Calculated properties

Within transition-state theory on optB88-vdW//r2SCAN+rVV10, the reaction MoCl5 → MoCl4* + Cl* at a full inhibitor layer of pyridine (bound by pyridine → C5H4N* + ½ H2; 4.6 per nm²) on clean (110) surface of molybdenum (1.54 nm² cell, gas at 10 Pa) (remark: not checked against measurements; each molecule is taken to wait as the bound ion; other bonds change too; the adsorbed precursor is ionized, so this holds only at about one per cell; the product can fall back, so it assumes a further step that takes 1 s; with estimated vibrations) is found to have a log10 of the net rate per site in s⁻¹ at 250 °C, ignoring competing reactions of -7.1, a log10 of the net rate per site in s⁻¹ at 400 °C, ignoring competing reactions of -5.8 and a log10 of the net rate per site in s⁻¹ at 550 °C, ignoring competing reactions of -5.2.
Al(C2H5)3I(ads) + TiI3(ads) → Al(C2H5)2I(ads) + Ti(C2H5)I3(ads) on Al-terminated γ-TiAl(110) was studied in RPBE//rev-vdW-DF2 (remark: may include the slab's own magnetism; the program warned about an electronic state; only an estimate, as no saddle converged), where its Ea relative to separately adsorbed reactants equals 0.62 eV.